First-principles data

TiVS2 (P-3m1) by SCAN (remark: doubtful: it includes the strain energy of another functional's geometry) -> energy relative to the P-31m order -0.081 meV/atom